At the PBEsol level, Ru₄Bi₇Pb (#8) (remark: doubtful: the cell and its end members may not have kept one structure) shows a ΔH_mix relative to RuBi₂ (Pnnm) and RuPb₂ (Pnnm) of 15.87 meV atom⁻¹. At the HISS level, RuBiPb (Fdd2) (remark: doubtful: the cell and its end members may not have kept one structure) shows a ΔH_mix relative to RuBi₂ (Pnnm) and RuPb₂ (Pnnm) of 101.9 meV atom⁻¹.